Computed values

r2SCAN+rVV10 gives the band of the umbrella of CH3 bonded to C (mixed with the wag of CH2 bonded to C and N; 5 modes per cell) at the reacting site after the step Hf(NEtMe)4 → Hf(NEtMe)3* + NEtMe* on bare Si(100), with buckled dimers (p(2×2)) (1.2 nm² cell) (remark: the product may have lower forms) an intensity-weighted mean harmonic frequency of 1377 cm⁻¹ and a harmonic wavenumber after deuteration (H → D) of 1120 cm⁻¹.

rev-vdW-DF2 predicts that the band of the symmetric N-C stretch of CH3 bonded to N (mixed with the rock of CH3 bonded to N; one mode per cell) at the reacting site after the step O-H* + SiMe2(NMe2)2 → O-SiMe2(NMe2)* + HNMe2 on α-cristobalite SiO2(101) with 4.9 single silanols per nm² (1.6 nm² cell) (remark: such values missed their lab check in r2SCAN+rVV10; the product may have lower forms) has an ω_harm of 922 cm⁻¹.